First-principles data

* Lu7YInAl7O24 (P-1, #2): a learned potential, harmonic, on a structure that the potential relaxed and DFT didn't lowest optical phonon at Γ (negative if imaginary) by a learned potential 85 cm⁻¹, highest phonon at Γ without the LO shift by a learned potential 775 cm⁻¹, lowest phonon among the waves that double the cell (negative if imaginary) by a learned potential 52 cm⁻¹, most imaginary phonon (negative, or 0 if there is none) by a learned potential 0 cm⁻¹, top of the phonon spectrum by a learned potential 780 cm⁻¹, mean phonon frequency by a learned potential 396 cm⁻¹
* CrTi2O5 (Cmcm, #63): r²SCAN shear modulus 85 GPa, Young's modulus 223 GPa
* W2Cr3Ga(11-20) surface (P-3m1, #164): r²SCAN surface energy 2.74 J/m²
* LiCa3YMg3SeS7 (Cm, #8): r²SCAN formation energy -2.04 eV per atom
* cubic NiRh2O4: r2SCAN+U overpotential of oxygen evolution 1.10 V, free energy of the step from OH to O 0.76 eV, free energy of adsorbed OH 0.18 eV
* SnSi7 (I-42m): r2SCAN+rVV10 volume 21.6 Å³ per atom
* tetragonal PbTiO3 (P4mm, #99): DD-r2SCANH with spin-orbit coupling calculated band gap 3.39 eV
* SmPt3Ge (P4mm, #99): r²SCAN (remark: 4f moments left out) magnetic moment 0.00 μB per atom
* NiCuAu6In (P1, #1): r²SCAN bulk modulus 148 GPa
* YScSi (I4/mmm, #139): r²SCAN magnetic moment 0.28 μB per atom
* Ag3TaTe4 (I-42m): r²SCAN electronic permittivity by r2SCAN 10.71
* Bi2S3 (R-3m, #166): r2SCANh formation energy -0.38 eV per atom; vs expt.: Bi2S3 (Pnma): formation enthalpy -143 kJ/mol (298 K)
* CaPbS2 (Cmmm): r2SCAN+rVV10 bulk modulus 62 GPa
* K2CeO3 (C2/m), (10-1) surface: r²SCAN ionization energy 3.89 eV
* Cs2NaGdHF5 (Amm2, #38), site: Gd1: r2SCAN+U ΔSCF Stokes shift of Ce³⁺ 0.32 eV
* Ba2Sc2GeO3 (P4/nmm, #129): r²SCAN magnetic moment 0.00 μB per atom
* KCuGe(201) surface (P2_13, #198): r²SCAN surface energy 0.56 J/m²
* DyIn3O6 (I212121): r²SCAN volume 13.6 Å³ per atom
* ScMoO3(100) surface (Pnma, #62): r²SCAN surface energy 1.57 J/m²
* ordered Hf0.875Zr0.125O2(001) surface (I-4m2, #119): r²SCAN surface energy 1.40 J/m²
* Mn9Ga8S20 (P3m1, #156): r²SCAN volume 21.6 Å³ per atom
* Cs2Ti2O5 (C2/m, #12): r2SCAN+U+rVV10 bulk modulus 65 GPa
* TaVO5 (P2/c, #13): r2SCAN+U+rVV10 shear modulus 75 GPa, Young's modulus 191 GPa
* ZrInB (P-3m1): r2SCAN+rVV10 magnetic moment 0.00 μB per atom